First-principles data

Q: What does PBE give for a cadmium dopant on an aluminum site (3-fold site) in Al₃Ni [No. 166] (3.7% Cd doping)?
A: The density of states within about 0.4 eV of the Fermi level is 0.353 states/eV per atom.

Q: What does PBEsol give for CdPd₅As [No. 123]?
A: The density of states within about 0.4 eV of the Fermi level is 0.368 states/eV per atom.